Calculated properties

Ba2Bi2O5 (Pbam); r2SCAN; magnetic moment: 0.00 μB per atom
Cs2NiVI6 (Fm-3m), element: Ni; r2SCAN+U+V (U and V by linear response); largest moment of an atom by r2SCAN+U+V: 2.83 μB
KTlTe3 (Imm2); r2SCAN+rVV10; density: 5.95 g/cm³; energy above competing phases: 8 meV/atom; cohesive energy: 2.69 eV/atom
LiBr(ClO2) (C2/m); r2SCAN+D4; formation energy: -0.63 eV per atom